Q: What does DFT (r2SCAN) give for Sc2VO4(AsO4) [I-4m2]?
A: The single-axis rms displacement u_rms (Sc, 0 K) is 0.042 Å, the single-axis rms displacement u_rms (V, 0 K) is 0.036 Å, the single-axis rms displacement u_rms (As, 0 K) is 0.034 Å and the single-axis rms displacement u_rms (O, 0 K) is 0.059 Å.

Task: estimate the r²SCAN+rVV10 result for Ca2GaSbSe5 [Cmc21].
Answer: single-axis rms displacement u_rms (Ca, 0 K) 0.059 Å, single-axis rms displacement u_rms (Ga, 0 K) 0.044 Å, single-axis rms displacement u_rms (Sb, 0 K) 0.041 Å and single-axis rms displacement u_rms (Se, 0 K) 0.045 Å

Q: What does r²SCAN+U give for NiV(PO4)2 [P21/m]?
A: The single-axis rms displacement u_rms (Ni, 0 K) is 0.041 Å, the single-axis rms displacement u_rms (V, 0 K) is 0.037 Å, the single-axis rms displacement u_rms (P, 0 K) is 0.039 Å and the single-axis rms displacement u_rms (O, 0 K) is 0.055 Å.

Q: What does DFT (r2SCAN) give for GdMoN3 [C2/c]?
A: The single-axis rms displacement u_rms (Gd, 0 K) is 0.034 Å, the single-axis rms displacement u_rms (Mo, 0 K) is 0.032 Å and the single-axis rms displacement u_rms (N, 0 K) is 0.058 Å.

Q: What does DFT (r2SCAN) give for lead(II) tellurite [P41]?
A: The single-axis rms displacement u_rms (Pb, 0 K) is 0.037 Å, the single-axis rms displacement u_rms (Te, 0 K) is 0.036 Å and the single-axis rms displacement u_rms (O, 0 K) is 0.067 Å.

Task: estimate the r²SCAN+rVV10 result for SrAg2SiSe3S [P1].
Answer: single-axis rms displacement u_rms (Ag, 0 K) 0.054 Å, single-axis rms displacement u_rms (Sr, 0 K) 0.051 Å, single-axis rms displacement u_rms (Si, 0 K) 0.049 Å, single-axis rms displacement u_rms (Se, 0 K) 0.046 Å and single-axis rms displacement u_rms (S, 0 K) 0.057 Å

Q: What does DFT (r2SCAN) give for ordered Sc0.25Ga0.75N [Cm]?
A: The single-axis rms displacement u_rms (Sc, 0 K) is 0.040 Å, the single-axis rms displacement u_rms (Ga, 0 K) is 0.036 Å and the single-axis rms displacement u_rms (N, 0 K) is 0.051 Å.

Q: What does DFT (r2SCAN) give for Cu2ZnSiSe2S2 [Fmm2]?
A: The single-axis rms displacement u_rms (Cu, 0 K) is 0.052 Å, the single-axis rms displacement u_rms (Zn, 0 K) is 0.049 Å, the single-axis rms displacement u_rms (Si, 0 K) is 0.048 Å, the single-axis rms displacement u_rms (Se, 0 K) is 0.041 Å and the single-axis rms displacement u_rms (S, 0 K) is 0.049 Å.

Q: What does r²SCAN+rVV10 give for BaGa2SiSe6 [P1]?
A: The single-axis rms displacement u_rms (Ba, 0 K) is 0.049 Å, the single-axis rms displacement u_rms (Ga, 0 K) is 0.044 Å, the single-axis rms displacement u_rms (Si, 0 K) is 0.049 Å and the single-axis rms displacement u_rms (Se, 0 K) is 0.045 Å.

Q: What does DFT (r2SCAN) give for CuCd2GaS4 [Cm]?
A: The single-axis rms displacement u_rms (Cu, 0 K) is 0.058 Å, the single-axis rms displacement u_rms (Cd, 0 K) is 0.046 Å, the single-axis rms displacement u_rms (Ga, 0 K) is 0.045 Å and the single-axis rms displacement u_rms (S, 0 K) is 0.052 Å.

Q: What does DFT (r2SCAN) give for CuS3O9 [Cc]?
A: The single-axis rms displacement u_rms (Cu, 0 K) is 0.046 Å, the single-axis rms displacement u_rms (S, 0 K) is 0.053 Å and the single-axis rms displacement u_rms (O, 0 K) is 0.071 Å.

Task: estimate the DFT (r2SCAN) result for RbPt(SO4)2 [P-1].
Answer: single-axis rms displacement u_rms (Rb, 0 K) 0.055 Å, single-axis rms displacement u_rms (Pt, 0 K) 0.034 Å, single-axis rms displacement u_rms (S, 0 K) 0.046 Å and single-axis rms displacement u_rms (O, 0 K) 0.064 Å

Task: estimate the r²SCAN+rVV10 result for MgGeF4 [C2].
Answer: single-axis rms displacement u_rms (Mg, 0 K) 0.054 Å, single-axis rms displacement u_rms (Ge, 0 K) 0.049 Å and single-axis rms displacement u_rms (F, 0 K) 0.067 Å

Task: estimate the DFT (r2SCAN) result for Ti3TaC4 [Cmmm].
Answer: single-axis rms displacement u_rms (Ti, 0 K) 0.036 Å, single-axis rms displacement u_rms (Ta, 0 K) 0.025 Å and single-axis rms displacement u_rms (C, 0 K) 0.049 Å

Task: estimate the r²SCAN+rVV10 result for BaAg2SiTe2Se2 [C2].
Answer: single-axis rms displacement u_rms (Ag, 0 K) 0.059 Å, single-axis rms displacement u_rms (Ba, 0 K) 0.044 Å, single-axis rms displacement u_rms (Si, 0 K) 0.050 Å, single-axis rms displacement u_rms (Te, 0 K) 0.042 Å and single-axis rms displacement u_rms (Se, 0 K) 0.048 Å

Q: What does r²SCAN+rVV10 give for CuCdCl4·4H2O [P-1]?
A: The single-axis rms displacement u_rms (Cu, 0 K) is 0.052 Å, the single-axis rms displacement u_rms (Cd, 0 K) is 0.046 Å, the single-axis rms displacement u_rms (O, 0 K) is 0.075 Å, the single-axis rms displacement u_rms (H, 0 K) is 0.152 Å and the single-axis rms displacement u_rms (Cl, 0 K) is 0.062 Å.

Task: estimate the DFT (r2SCAN) result for CdAl4As4Se [R3m].
Answer: single-axis rms displacement u_rms (Cd, 0 K) 0.046 Å, single-axis rms displacement u_rms (Al, 0 K) 0.052 Å, single-axis rms displacement u_rms (As, 0 K) 0.042 Å and single-axis rms displacement u_rms (Se, 0 K) 0.044 Å

Q: What does r²SCAN+rVV10 give for BaIn2Se4 [I422]?
A: The single-axis rms displacement u_rms (Ba, 0 K) is 0.043 Å, the single-axis rms displacement u_rms (In, 0 K) is 0.043 Å and the single-axis rms displacement u_rms (Se, 0 K) is 0.047 Å.

Task: estimate the DFT (r2SCAN) result for Sc2Si3 [Fdd2].
Answer: single-axis rms displacement u_rms (Sc, 0 K) 0.044 Å and single-axis rms displacement u_rms (Si, 0 K) 0.051 Å

Task: estimate the r²SCAN+rVV10 result for Ag2CdSnSe2S2 [Fmm2].
Answer: single-axis rms displacement u_rms (Ag, 0 K) 0.061 Å, single-axis rms displacement u_rms (Cd, 0 K) 0.050 Å, single-axis rms displacement u_rms (Sn, 0 K) 0.041 Å, single-axis rms displacement u_rms (Se, 0 K) 0.050 Å and single-axis rms displacement u_rms (S, 0 K) 0.056 Å

Task: estimate the r²SCAN+U result for SrBiMnFeO6 [R3].
Answer: single-axis rms displacement u_rms (Sr, 0 K) 0.039 Å, single-axis rms displacement u_rms (Bi, 0 K) 0.032 Å, single-axis rms displacement u_rms (Mn, 0 K) 0.034 Å, single-axis rms displacement u_rms (Fe, 0 K) 0.038 Å and single-axis rms displacement u_rms (O, 0 K) 0.057 Å

Q: What does DFT (r2SCAN) give for Mg2Si2AsP3 [C2]?
A: The single-axis rms displacement u_rms (Mg, 0 K) is 0.060 Å, the single-axis rms displacement u_rms (Si, 0 K) is 0.048 Å, the single-axis rms displacement u_rms (As, 0 K) is 0.042 Å and the single-axis rms displacement u_rms (P, 0 K) is 0.050 Å.

Task: estimate the r²SCAN+rVV10 result for MgSnAsP [I212121].
Answer: single-axis rms displacement u_rms (Mg, 0 K) 0.061 Å, single-axis rms displacement u_rms (Sn, 0 K) 0.039 Å, single-axis rms displacement u_rms (As, 0 K) 0.044 Å and single-axis rms displacement u_rms (P, 0 K) 0.052 Å

Task: estimate the DFT (r2SCAN) result for ferroelectric lithium metatantalate.
Answer: single-axis rms displacement u_rms (Li, 0 K) 0.089 Å, single-axis rms displacement u_rms (Ta, 0 K) 0.027 Å and single-axis rms displacement u_rms (O, 0 K) 0.054 Å

Q: What does r²SCAN+rVV10 give for Cu2CdGeTeSe3 [Cm]?
A: The single-axis rms displacement u_rms (Cu, 0 K) is 0.054 Å, the single-axis rms displacement u_rms (Cd, 0 K) is 0.047 Å, the single-axis rms displacement u_rms (Ge, 0 K) is 0.042 Å, the single-axis rms displacement u_rms (Te, 0 K) is 0.040 Å and the single-axis rms displacement u_rms (Se, 0 K) is 0.044 Å.

Task: estimate the r²SCAN+rVV10 result for SrAl2Te4 [I422].
Answer: single-axis rms displacement u_rms (Sr, 0 K) 0.051 Å, single-axis rms displacement u_rms (Al, 0 K) 0.055 Å and single-axis rms displacement u_rms (Te, 0 K) 0.042 Å

Task: estimate the DFT (r2SCAN) result for orthorhombic yttrium molybdate [Pbcn].
Answer: single-axis rms displacement u_rms (Y, 0 K) 0.040 Å, single-axis rms displacement u_rms (Mo, 0 K) 0.040 Å and single-axis rms displacement u_rms (O, 0 K) 0.076 Å

Task: estimate the DFT (r2SCAN) result for Ag5PS4Cl2 [Amm2].
Answer: single-axis rms displacement u_rms (Ag, 0 K) 0.060 Å, single-axis rms displacement u_rms (P, 0 K) 0.048 Å, single-axis rms displacement u_rms (S, 0 K) 0.055 Å and single-axis rms displacement u_rms (Cl, 0 K) 0.066 Å

Task: estimate the r²SCAN+rVV10 result for silver(II) hexafluoroantimonate [P-1].
Answer: single-axis rms displacement u_rms (Ag, 0 K) 0.042 Å, single-axis rms displacement u_rms (Sb, 0 K) 0.038 Å and single-axis rms displacement u_rms (F, 0 K) 0.070 Å

Task: estimate the DFT (r2SCAN) result for Cu2CdSiTe2S2 [Fmm2].
Answer: single-axis rms displacement u_rms (Cu, 0 K) 0.055 Å, single-axis rms displacement u_rms (Cd, 0 K) 0.048 Å, single-axis rms displacement u_rms (Si, 0 K) 0.049 Å, single-axis rms displacement u_rms (Te, 0 K) 0.039 Å and single-axis rms displacement u_rms (S, 0 K) 0.052 Å

Task: estimate the r²SCAN+U result for Ni(O2)F [C2221].
Answer: single-axis rms displacement u_rms (Ni, 0 K) 0.044 Å, single-axis rms displacement u_rms (O, 0 K) 0.058 Å and single-axis rms displacement u_rms (F, 0 K) 0.059 Å

Q: What does r²SCAN+rVV10 give for BaAu2SnS4 [C2221]?
A: The single-axis rms displacement u_rms (Ba, 0 K) is 0.045 Å, the single-axis rms displacement u_rms (Au, 0 K) is 0.040 Å, the single-axis rms displacement u_rms (Sn, 0 K) is 0.041 Å and the single-axis rms displacement u_rms (S, 0 K) is 0.055 Å.